formula & symmetry & theory & calculated direct gap E_g^dir [eV] \\
\hline
RhV4S8 & P-1, No. 2 & HSE06 & 1.02 \\